Simulation summary

Ga2BSb3 (space group Imm2, no. 44) by PET-MAD-S 1.6 (machine-learned potential) -> frequency of the lowest Γ-point optical mode (negative values denote imaginary frequencies) 69.71 cm⁻¹, mean phonon thermal conductivity κph at a temperature of 300 K 35.86 W/(m K), isotopically pure lattice thermal conductivity κ_pure at room temperature, averaged over x, y and z 36.67 W/(m K)